First-principles data

| Compound | Space group | System | Method | Remark | Phonon frequency f_50 at 50% of the accumulated κph [THz] | Phonon mean free path ℓ at which the normalised accumulated κ is 50% [nm] |
|---|---|---|---|---|---|---|
| β-carborundum | - | Mg dopant on a Si site, charge -2, no free-carrier scattering, 1e20 defects/cm³, 300 K, relaxation-time approximation | r²SCAN + T-matrix and Boltzmann transport | this method missed its lab check on dopants that give free carriers; the defect's scattering is probably a little low; may not be converged in the phonon mesh | 3.8 | 990 |
| ZnInGaO₄ (IGZO) | R3m, #160 | F dopant on an O site, ordered model, (1 Ga + 3 Zn)-coordinated O site, charge +1, no free-carrier scattering, 1e20 defects/cm³, 300 K, relaxation-time approximation | r²SCAN + T-matrix and Boltzmann transport | this method missed its lab check on dopants that give free carriers; the defect's scattering is probably a little low; the real, disordered material conducts heat much less well | 1.5 | 220 |